{"compound": "Co2 Ir1 Ru1 Si8", "space_group": "Cmmm", "method": "DFT (PBEsol)", "remark": "doubtful: the cell and its end members may not have kept one structure", "formation energy referenced to the Cmmm phases of RuCo3Si8 and RuIr3Si8 [meV per atom]": -4.995}
{"compound": "face-centered cubic Au", "system": "(001)-oriented surface, 10.2 Å slab", "method": "rSCAN", "electronic DOS in a window of about ±0.2 eV centered on the Fermi energy [states/eV per atom]": 0.247}